Simulation summary

We ran TASK on interstitial hydrogen near the interfaces of SiO2 with the two polar faces of 4H-SiC (model 3) (interface 1 of SiO2 on Si-face 4H-SiC (0001), 4.9 Å into the 4H-SiC, coordinated by 1 C and 1 Si in charge state +1 and by 3 Si in charge state -1) (remark: one site in one model; shallow levels aren't counted) and found that its favored charge state with the Fermi energy at the 4H-SiC VBM is 1 e and its equilibrium charge state at E_F = E_C in 4H-SiC is -1 e.